Computed values

DFT-HSE06 gives Se on O's site in cubic Sc2O3 in Ia-3 (remark: this charge state isn't settled) a dNN(Se–Sc) at q = 0 of 2.38 Å, a Se dopant offset from the lattice site at q = 0 of 0.40 Å, a dNN(Se–Sc) at q = -2 of 2.39 Å and a Se dopant offset from the lattice site at q = -2 of 0.38 Å.